First-principles data

Calculations on the gas-phase dissociative electron attachment e⁻ + Ni(NMe2)2 → Ni(NMe2)⁻ + NMe2 with B2GP-PLYP-D3(BJ)//ωB97X-D3(BJ) (remark: not checked against measurements; a ground state's spin is unsure) yield a thermodynamic threshold energy at 0 K of 2.33 eV. With PBE0-D3(BJ)//ωB97X-D3(BJ), we obtain for the gas-phase dissociative electron attachment e⁻ + SiF3(NH2) → SiF2(NH2) + F⁻ (remark: not checked against measurements) a thermodynamic threshold energy at 0 K of 3.53 eV.